DFT results

Crystal & Symmetry & Functional & Remark & Result \\
\hline
Ti4ZnSi7 & I-4m2 & r2SCAN meta-GGA & - & ΔHf -0.51 eV atom⁻¹ \\
Ni4TiGeO8(12-32) surface & R3m & r2SCAN meta-GGA & may be polar & surface energy per unit area 1.29 J m-2 \\